We ran DFT-PBEsol on the band of the Si-O stretch of OH bonded to Si (mixed with the bend of OH bonded to Si; motion of the slab's own bonds; the lower in wavenumber of 2 such; one mode per cell) at the reacting site after the step O-SiMe3* + BCl3 → O-BCl2* + SiMe3Cl (earlier: SiMe3(NMe2) binds at O-H and loses NMe2 as HNMe2) on low-cristobalite SiO2(101) (single-silanol coverage: 4.9 nm⁻²) (computational cell 1.6 nm² in area) (remark: not checked against measurements; the product may have lower forms; rough, from few k-points) and found that its infrared intensity per cell, sum of the two in-plane polarizations is 24 km/mol.
We ran r2SCAN+rVV10 on the band of the antisymmetric Si-N stretch of NH bonded to two Si (mixed with the bend of OH bonded to Si; one mode per cell) at the reacting site after the step O-H* + HfCl4 → O-HfCl3* + HCl on (0001) face of beta-Si3N4 carrying 6.0 OH sites and 6.0 NH sites per nm² (computational cell 1.5 nm² in area) (remark: not checked against measurements; the product may have lower forms) and found that its IR band intensity per simulation cell (electric field along the surface normal) is 5.0 km/mol.
When the band of the C-C stretch of CH3 bonded to C (mixed with the N-C stretch of CH2 bonded to C and N; the lower in wavenumber of 2 such; 2 modes per cell) at the reacting site after the step N-H* + Hf(NEtMe)4 → N-Hf(NEtMe)3* + HNEtMe on Si(100)-(2×1) with coadsorbed NH2 and H (one pair per dimer, all NH2 along one edge of the dimer row) (computational cell 1.2 nm² in area) is calculated with r2SCAN+rVV10 (remark: not checked against measurements; the product may have lower forms), the IR band intensity per simulation cell (electric field along the surface normal) is 28 km/mol.
We ran r2SCAN+rVV10 on the band of the C-O stretch of CO bonded to Ni (one mode per cell) at the reacting site after the step Ni(CO)4 → Ni(CO)3* + CO* on bare Ru(0001) (1.0 nm² cell) (remark: not checked against measurements; the product may have lower forms) and found that its IR band intensity per simulation cell (electric field along the surface normal) is 350 km/mol.
When the band of the antisymmetric Mo-B stretch of B bonded to four Mo (mixed with the antisymmetric stretch of H bonded to B and Mo; one mode per cell) at the reacting site after the step BH3 → BH2* + H* on bare Mo(110) (1.1 nm² cell) is calculated with rev-vdW-DF2 (remark: not checked against measurements; the product may have lower forms), the IR band intensity per simulation cell (electric field along the surface normal) is 0.0 km/mol.
We ran DFT-PBEsol on the band of the Al-Cl stretch of Cl bonded to Al (one mode per cell) at the reacting site before the step O-AlCl2* + H2O → O-AlCl(OH)* + HCl (earlier: AlCl3 monomer binds at O-H and loses Cl as HCl) on InGaZnO4 (amorphous, surface OH: 6.9 nm⁻²) (computational cell 1.2 nm² in area) (remark: not checked against measurements; one small patch, and a learned potential made the glass; rough, from few k-points) and found that its infrared intensity per cell, sum of the two in-plane polarizations is 11 km/mol.